First-principles data

Task: estimate the r2SCAN result for PbAg₇F₁₂ (Cm, #8).
Answer: net magnetization 0.15 Bohr magnetons per atom

Task: estimate the r2SCAN+rVV10 result for Fr2NiCrS4 (P-1).
Answer: net magnetization 0.00 Bohr magnetons per atom

Task: estimate the r2SCAN result for AuPd₃Ni₂ (P4/mmm, #123).
Answer: average imaginary part of the interband relative permittivity (800–2500 nm) 38

Task: estimate the r2SCAN result for SrBa₂ (Immm, #71).
Answer: reflectance trough wavelength 460 nm and reflectivity at the bottom of the spectral dip 46 %